Simulation summary

crystal	symmetry	method	shear modulus [GPa]	Young's modulus (Y) [GPa]
NiZnF₆	#148	r2SCAN+U	37	88
Ga₃Pd₂Li	#164	r2SCAN meta-GGA	33	90
Ni₄GdB₄	#86	r2SCAN meta-GGA	79	210
Be₂Pt₃Dy	#191	r2SCAN meta-GGA	103	259
cubic scandium(III) fluoride	-	r2SCAN meta-GGA	44	115
TlHg₂Sm₂K	#123	r2SCAN meta-GGA	15.7	41
AlB2-type lutetium diboride	-	r2SCAN meta-GGA	185.1	415
AlBeBaI₇	#1	r2SCAN+rVV10	4.5	11.8